Relaxed structures from a DFT study of Cu on Si's site at the C core of the 90° Shockley partial in SiC (F-43m)

They can include metastable forms and reference structures, such as a clean host or a free molecule. Learned potentials proposed many of the starting structures, and made any amorphous part.

The defect in the dipole's cell (C288CuSi287, charge -1, net moment 2 μB), relaxed in r2SCAN:
576
Lattice="15.0888 -15.1411 0.0158 16.9147 15.1411 -0.0209 0 0 12.3218" pbc="T T T"
C 15.707 -12.928 0.016
Si 17.454 -12.288 0.016
C 12.052 -10.414 0.016
C 17.393 -10.399 0.01
Si 13.833 -9.782 0.015
C 8.439 -7.872 0.014
C 13.822 -7.884 0.009
Si 15.606 -7.257 0.007
Si 10.24 -7.24 0.006
C 15.644 -5.364 0.005
C 20.922 -5.387 0.003
Si 22.694 -4.793 0.019
Si 6.601 -4.693 0.013
Si 12.09 -4.715 0.003
Si 17.431 -4.736 0.002
C 22.737 -2.914 0.016
C 27.836 -2.903 0.019
C 6.526 -2.802 0.008
C 12.195 -2.822 0.001
Si 2.876 -2.196 0.015
Si 14.033 -2.197 0.002
C 2.623 -0.309 0.034
C 14.293 -0.314 0.002
Si 0.814 0.32 0.01
Si 6.052 0.361 0.019
C 16.277 2.211 -0.004
C 27.259 2.175 0.005
Si 29.039 2.826 0.007
Si 12.824 2.9 -0.001
C 18.153 4.732 -0.001
C 23.546 4.684 0.024
C 12.867 4.765 0.004
Si 25.349 5.339 0.003
Si 14.629 5.379 0.001
Si 19.951 5.354 0.003
C 9.34 7.242 -0.005
C 14.636 7.255 0.005
C 19.967 7.252 0.002
Si 11.104 7.856 0.018
Si 16.402 7.886 -0.001
Si 21.757 7.888 0.007
C 11.079 9.717 0.045
C 16.366 9.768 -0.004
C 21.732 9.79 -0.002
Si 12.824 10.367 0.012
Si 18.129 10.408 -0.005
C 18.035 12.295 -0.012
Si 14.464 12.911 -0.002
Si 10.914 0.502 0.138
Si 23.542 2.754 0.057
Si 24.5 -2.339 0.155
C 25.007 -0.523 0.53
C 26.447 -0.527 1.164
Si 8.814 0.506 1.167
C 9.411 -2.73 1.45
C 20.03 -10.368 1.532
C 11.129 -7.884 1.549
C 16.49 -7.887 1.547
C 21.775 -7.884 1.537
Si 18.259 -7.254 1.544
Si 23.545 -7.294 1.549
C 12.966 -5.352 1.549
C 18.291 -5.371 1.543
C 7.55 -5.293 1.549
Si 20.066 -4.756 1.543
Si 9.367 -4.659 1.51
Si 14.771 -4.731 1.546
C 20.146 -2.872 1.537
C 14.879 -2.837 1.547
Si 21.922 -2.275 1.549
Si 11.338 -2.151 1.527
Si 16.696 -2.205 1.537
C 22.167 -0.385 1.482
C 16.935 -0.319 1.524
Si 18.762 0.309 1.494
C 3.26 2.227 1.537
C 13.647 2.22 1.54
C 18.959 2.198 1.525
C 8.449 2.32 1.467
Si 20.795 2.803 1.529
Si 4.98 2.902 1.519
Si 10.2 2.948 1.524
Si 15.425 2.85 1.538
C 15.495 4.736 1.541
C 20.846 4.709 1.54
C 26.232 4.684 1.53
C 10.22 4.796 1.537
Si 6.695 5.401 1.508
Si 11.989 5.383 1.543
Si 17.275 5.367 1.539
C 17.291 7.257 1.54
C 22.667 7.253 1.549
Si 13.748 7.876 1.546
Si 19.072 7.89 1.541
C 13.715 9.749 1.548
C 19.043 9.785 1.538
Si 15.466 10.392 1.536
Si 20.821 10.431 1.538
C 15.38 12.264 1.523
Si 17.11 12.93 1.527
C 16.905 14.818 1.514
C 13.044 -12.946 1.559
Si 14.802 -12.306 1.559
C 14.735 -10.411 1.553
Si 11.125 -9.808 1.558
Si 16.501 -9.777 1.55
Si 12.928 -7.256 1.551
Si 7.545 -7.228 1.559
C 23.539 -5.449 1.556
Si 25.289 -4.834 1.623
C 3.827 -2.814 1.559
Si 26.943 -2.299 1.578
Si 5.61 -2.143 1.571
C 5.34 -0.256 1.616
C 11.756 -0.298 1.589
Si 3.48 0.341 1.568
Si 13.5 0.329 1.558
Si 30.166 0.292 1.55
C 24.373 2.102 1.642
Si 26.26 2.727 1.567
Si 22.656 5.327 1.565
C 11.989 7.244 1.554
C 25.248 -2.997 1.709
Si 23.926 0.226 1.855
C 9.092 -0.275 2.894
Cu 27.47 0.265 2.865
Si 8.601 -2.103 3.023
Si 21.343 0.267 3.011
Si 7.577 2.948 3.016
C 7.58 4.801 3.042
C 15.713 -12.932 3.095
Si 17.459 -12.291 3.097
C 12.049 -10.423 3.094
C 17.394 -10.405 3.089
Si 13.827 -9.789 3.092
Si 19.147 -9.763 3.082
C 8.44 -7.876 3.097
C 13.823 -7.888 3.088
C 19.131 -7.89 3.083
Si 15.606 -7.259 3.086
Si 20.895 -7.275 3.079
Si 10.236 -7.23 3.086
C 15.645 -5.367 3.084
C 20.903 -5.418 3.083
C 10.257 -5.299 3.073
Si 22.67 -4.845 3.089
Si 12.081 -4.704 3.088
Si 17.431 -4.736 3.082
Si 6.652 -4.635 3.095
C 22.675 -3.02 3.085
C 27.86 -2.898 3.1
C 12.165 -2.804 3.096
C 17.534 -2.849 3.078
C 6.647 -2.667 3.094
Si 2.867 -2.199 3.093
Si 14.024 -2.191 3.09
Si 19.326 -2.224 3.074
C 29.426 -0.403 3.062
C 2.63 -0.309 3.092
C 14.296 -0.307 3.11
C 19.545 -0.336 3.052
Si 0.821 0.313 3.08
Si 10.864 0.348 3.091
Si 16.104 0.323 3.083
C 11.015 2.238 3.059
C 16.284 2.211 3.076
C 21.655 2.156 3.091
C 27.196 2.268 3.076
C 5.822 2.351 3.071
Si 18.087 2.84 3.07
Si 29.001 2.789 3.073
Si 12.789 2.856 3.075
C 12.846 4.735 3.082
C 18.159 4.734 3.076
C 23.545 4.681 3.125
Si 25.353 5.332 3.086
Si 9.342 5.401 3.073
Si 14.618 5.364 3.08
Si 19.957 5.357 3.08
C 14.629 7.244 3.084
C 9.339 7.252 3.081
C 19.977 7.263 3.08
Si 11.108 7.851 3.1
Si 16.397 7.882 3.081
Si 21.772 7.905 3.085
C 11.092 9.701 3.125
C 16.363 9.765 3.079
C 21.763 9.83 3.078
Si 12.829 10.367 3.092
Si 18.124 10.406 3.077
C 18.03 12.292 3.07
Si 14.497 12.913 3.071
Si 6.014 0.501 3.218
Si 23.536 2.752 3.179
Si 24.36 -2.345 3.263
C 23.849 -0.511 3.718
Si 8.106 0.511 4.252
C 22.307 -0.501 4.395
C 13.038 -12.949 4.631
Si 14.8 -12.309 4.633
C 14.734 -10.412 4.632
C 20.029 -10.364 4.632
Si 11.146 -9.783 4.631
Si 16.5 -9.778 4.629
C 11.139 -7.869 4.626
C 16.488 -7.889 4.627
C 21.779 -7.88 4.62
Si 18.258 -7.256 4.623
Si 23.548 -7.281 4.636
Si 7.543 -7.229 4.638
Si 12.934 -7.249 4.626
C 12.972 -5.351 4.623
C 18.287 -5.377 4.623
C 23.547 -5.427 4.641
C 7.549 -5.297 4.635
Si 20.061 -4.767 4.621
Si 9.364 -4.661 4.625
Si 14.775 -4.73 4.624
C 20.136 -2.893 4.618
C 3.81 -2.832 4.628
C 14.885 -2.841 4.623
C 9.403 -2.732 4.621
Si 21.91 -2.327 4.606
Si 16.698 -2.205 4.619
Si 26.977 -2.244 4.623
Si 5.575 -2.144 4.631
C 26.741 -0.384 4.587
C 16.937 -0.319 4.618
Si 13.436 0.34 4.646
Si 18.741 0.314 4.598
Si 30.176 0.288 4.577
C 3.254 2.228 4.627
C 13.635 2.222 4.62
C 18.946 2.204 4.614
C 8.438 2.321 4.551
Si 15.422 2.847 4.615
Si 20.775 2.819 4.616
Si 26.334 2.821 4.632
Si 4.977 2.908 4.622
Si 10.194 2.902 4.598
C 15.492 4.734 4.62
C 20.839 4.72 4.625
C 26.269 4.733 4.634
C 10.216 4.767 4.608
Si 22.649 5.339 4.646
Si 6.698 5.401 4.594
Si 11.984 5.372 4.625
Si 17.275 5.364 4.618
C 11.987 7.236 4.636
C 17.29 7.253 4.62
C 22.664 7.26 4.63
Si 13.748 7.87 4.626
Si 19.07 7.886 4.621
C 13.718 9.74 4.627
C 19.039 9.778 4.617
Si 15.468 10.391 4.624
Si 20.815 10.422 4.617
C 15.385 12.263 4.62
Si 17.116 12.93 4.614
C 16.925 14.82 4.614
Si 25.306 -4.817 4.679
C 25.288 -2.968 4.732
Si 11.295 -2.153 4.651
C 5.166 -0.282 4.685
C 11.575 -0.268 4.694
Si 3.42 0.333 4.652
C 24.552 2.145 4.736
Si 25.019 0.265 4.921
C 7.827 -0.282 5.962
Si 21.514 0.26 6.037
Si 19.337 -2.221 6.149
Si 8.32 -2.136 6.095
C 19.631 -0.338 6.096
C 29.378 -0.343 6.143
Si 16.092 0.323 6.15
Si 27.582 0.268 6.075
C 21.687 2.159 6.133
C 5.874 2.257 6.147
Si 7.587 2.935 6.103
C 7.579 4.79 6.128
Si 9.344 5.388 6.147
Si 14.477 12.906 6.148
C 15.711 -12.928 6.178
Si 17.456 -12.287 6.177
C 12.054 -10.414 6.174
C 17.395 -10.398 6.171
Si 13.834 -9.781 6.172
Si 19.147 -9.744 6.164
C 8.44 -7.871 6.182
C 13.823 -7.883 6.169
C 19.137 -7.87 6.164
Si 15.607 -7.256 6.167
Si 20.907 -7.254 6.16
Si 10.24 -7.239 6.166
C 15.645 -5.364 6.166
C 20.929 -5.381 6.164
C 10.272 -5.324 6.153
Si 22.703 -4.784 6.179
Si 6.601 -4.692 6.174
Si 12.09 -4.715 6.163
Si 17.432 -4.735 6.163
C 22.757 -2.9 6.178
C 27.852 -2.917 6.168
C 6.526 -2.801 6.17
C 12.195 -2.822 6.162
C 17.538 -2.845 6.159
Si 2.878 -2.196 6.18
Si 14.033 -2.197 6.162
C 2.631 -0.309 6.206
C 14.293 -0.313 6.163
Si 0.825 0.319 6.179
Si 6.051 0.361 6.181
C 16.276 2.211 6.157
C 27.266 2.167 6.169
C 11.071 2.347 6.153
Si 18.079 2.842 6.152
Si 23.546 2.756 6.218
Si 29.042 2.824 6.155
Si 12.824 2.9 6.16
C 18.153 4.732 6.16
C 23.546 4.686 6.188
C 12.867 4.765 6.165
Si 25.349 5.341 6.168
Si 14.629 5.379 6.162
Si 19.95 5.354 6.163
C 9.341 7.242 6.156
C 14.637 7.254 6.167
C 19.967 7.253 6.163
Si 11.105 7.856 6.178
Si 16.402 7.885 6.163
Si 21.756 7.888 6.168
C 11.084 9.716 6.204
C 16.368 9.766 6.164
C 21.732 9.79 6.16
Si 12.831 10.361 6.165
Si 18.13 10.407 6.159
C 18.039 12.293 6.157
Si 24.532 -2.316 6.32
Si 10.914 0.502 6.299
C 25.057 -0.497 6.755
Si 8.814 0.506 7.328
C 26.597 -0.487 7.479
C 9.411 -2.73 7.611
C 22.165 -0.381 7.636
C 8.449 2.32 7.628
C 13.053 -12.935 7.715
Si 14.813 -12.298 7.716
C 14.738 -10.406 7.713
C 20.031 -10.367 7.693
Si 11.13 -9.805 7.714
Si 16.504 -9.773 7.71
C 11.129 -7.884 7.71
C 16.491 -7.885 7.707
C 21.777 -7.882 7.698
Si 12.929 -7.255 7.71
Si 18.261 -7.252 7.705
Si 23.548 -7.292 7.709
Si 7.544 -7.226 7.722
C 12.966 -5.351 7.709
C 18.292 -5.37 7.703
C 23.544 -5.445 7.716
C 7.55 -5.292 7.711
Si 20.068 -4.753 7.703
Si 9.367 -4.659 7.671
Si 14.771 -4.73 7.707
C 20.149 -2.87 7.696
C 3.829 -2.814 7.723
C 14.878 -2.836 7.708
Si 21.926 -2.271 7.705
Si 26.971 -2.322 7.711
Si 11.338 -2.15 7.688
Si 16.696 -2.205 7.698
Si 5.612 -2.143 7.733
C 16.934 -0.318 7.684
Si 3.486 0.343 7.733
Si 13.5 0.329 7.719
Si 18.761 0.31 7.654
Si 30.179 0.309 7.681
C 3.262 2.229 7.7
C 13.647 2.22 7.701
C 18.958 2.198 7.686
Si 26.272 2.73 7.708
Si 20.794 2.804 7.689
Si 4.982 2.904 7.68
Si 10.2 2.948 7.685
Si 15.425 2.85 7.7
C 15.495 4.737 7.702
C 20.845 4.709 7.702
C 26.241 4.673 7.701
C 10.22 4.796 7.698
Si 22.654 5.33 7.726
Si 6.697 5.402 7.668
Si 11.989 5.383 7.704
Si 17.275 5.367 7.701
C 11.989 7.244 7.716
C 17.292 7.256 7.704
C 22.666 7.255 7.71
Si 13.748 7.876 7.708
Si 19.072 7.89 7.703
C 13.715 9.75 7.711
C 19.043 9.785 7.702
Si 15.465 10.396 7.702
Si 20.822 10.431 7.7
C 15.375 12.278 7.694
Si 17.111 12.929 7.692
C 16.896 14.82 7.691
Si 25.295 -4.834 7.781
C 5.343 -0.256 7.78
C 11.757 -0.298 7.75
C 24.381 2.111 7.81
C 25.267 -2.994 7.867
Si 23.918 0.233 8.01
C 9.093 -0.275 9.055
Si 27.4 0.269 9.114
Si 19.148 -9.762 9.243
C 13.823 -7.887 9.249
C 19.131 -7.889 9.244
Si 15.606 -7.258 9.247
Si 20.895 -7.274 9.24
Si 10.236 -7.231 9.247
C 15.645 -5.367 9.245
C 20.903 -5.418 9.243
C 10.257 -5.3 9.233
Si 22.67 -4.846 9.248
Si 12.081 -4.704 9.249
Si 17.431 -4.736 9.242
C 22.676 -3.021 9.242
C 17.534 -2.848 9.238
Si 19.325 -2.224 9.233
Si 8.601 -2.102 9.184
C 19.544 -0.336 9.212
C 29.281 -0.334 9.182
Si 0.821 0.321 9.242
Si 16.104 0.323 9.244
Si 21.341 0.268 9.169
C 11.015 2.238 9.221
C 16.284 2.211 9.237
C 27.242 2.17 9.224
C 5.824 2.352 9.232
Si 18.086 2.839 9.231
Si 29.032 2.818 9.226
Si 7.578 2.948 9.177
Si 12.789 2.856 9.236
C 12.846 4.736 9.243
C 18.159 4.733 9.238
C 7.58 4.802 9.203
Si 25.351 5.331 9.247
Si 9.343 5.401 9.234
Si 14.618 5.365 9.242
Si 19.957 5.357 9.241
C 14.629 7.246 9.247
C 9.339 7.253 9.241
C 19.978 7.263 9.241
Si 16.397 7.883 9.243
Si 21.772 7.906 9.247
C 16.361 9.769 9.242
C 21.764 9.83 9.239
Si 18.125 10.406 9.239
C 18.028 12.294 9.233
Si 14.465 12.919 9.224
C 15.715 -12.927 9.257
Si 17.463 -12.288 9.258
C 12.05 -10.42 9.253
C 17.395 -10.403 9.251
Si 13.832 -9.784 9.252
C 8.44 -7.879 9.258
Si 6.652 -4.634 9.257
C 27.846 -2.899 9.266
C 12.165 -2.804 9.257
C 6.649 -2.667 9.256
Si 2.867 -2.198 9.256
Si 14.024 -2.191 9.251
C 2.627 -0.307 9.256
C 14.296 -0.307 9.271
Si 10.864 0.348 9.252
C 21.655 2.156 9.251
Si 23.533 2.759 9.338
C 23.543 4.685 9.286
Si 11.108 7.85 9.261
C 11.091 9.7 9.287
Si 12.827 10.365 9.256
Si 24.358 -2.345 9.414
Si 6.017 0.502 9.38
C 23.836 -0.513 9.856
Si 8.108 0.512 10.414
C 22.302 -0.506 10.553
C 26.726 -0.366 10.691
C 8.439 2.322 10.712
C 13.035 -12.938 10.792
Si 14.804 -12.304 10.796
C 14.732 -10.411 10.793
C 20.029 -10.364 10.793
Si 11.148 -9.783 10.795
Si 16.501 -9.777 10.791
C 11.139 -7.872 10.786
C 16.487 -7.889 10.788
C 21.777 -7.881 10.781
Si 12.934 -7.25 10.788
Si 18.257 -7.257 10.784
Si 23.547 -7.283 10.797
Si 7.543 -7.228 10.798
C 12.971 -5.352 10.784
C 18.286 -5.378 10.783
C 23.543 -5.43 10.802
C 7.549 -5.296 10.795
Si 20.059 -4.769 10.781
Si 25.301 -4.823 10.84
Si 9.365 -4.662 10.786
Si 14.775 -4.731 10.785
C 20.132 -2.895 10.776
C 3.811 -2.832 10.788
C 14.885 -2.841 10.784
C 9.404 -2.732 10.782
Si 21.905 -2.333 10.763
Si 26.957 -2.258 10.797
Si 11.295 -2.153 10.812
Si 16.698 -2.205 10.78
Si 5.576 -2.144 10.792
C 5.168 -0.282 10.845
C 16.938 -0.32 10.779
Si 3.422 0.334 10.812
Si 13.436 0.34 10.807
Si 18.742 0.313 10.759
Si 30.143 0.307 10.751
C 3.254 2.229 10.788
C 13.635 2.222 10.781
C 18.946 2.203 10.774
Si 15.422 2.847 10.776
Si 20.774 2.818 10.777
Si 26.337 2.811 10.797
Si 4.977 2.909 10.784
Si 10.194 2.903 10.759
C 15.493 4.734 10.781
C 20.838 4.719 10.785
C 26.275 4.717 10.781
C 10.216 4.768 10.769
Si 22.647 5.341 10.808
Si 6.698 5.4 10.755
Si 11.984 5.373 10.786
Si 17.275 5.364 10.779
C 11.987 7.237 10.798
C 17.291 7.252 10.781
C 22.664 7.261 10.791
Si 13.747 7.872 10.789
Si 19.071 7.885 10.781
C 13.714 9.747 10.792
C 19.039 9.778 10.777
Si 15.461 10.399 10.782
Si 20.816 10.421 10.777
C 15.367 12.287 10.772
Si 17.108 12.931 10.771
C 16.887 14.823 10.755
C 25.274 -2.972 10.892
C 11.575 -0.268 10.855
C 24.55 2.145 10.889
Si 24.969 0.258 11.073
C 7.828 -0.283 12.123
Si 21.515 0.257 12.202
Si 27.547 0.289 12.243
Si 19.145 -9.745 12.325
C 19.135 -7.872 12.325
Si 20.904 -7.258 12.322
C 10.272 -5.325 12.313
C 17.537 -2.846 12.32
Si 19.337 -2.223 12.31
Si 8.32 -2.136 12.256
C 19.632 -0.34 12.258
C 29.344 -0.339 12.308
Si 16.093 0.322 12.311
C 21.686 2.156 12.292
C 5.874 2.256 12.308
C 11.071 2.347 12.314
Si 18.08 2.841 12.313
Si 7.587 2.935 12.264
C 7.579 4.79 12.289
Si 9.344 5.388 12.308
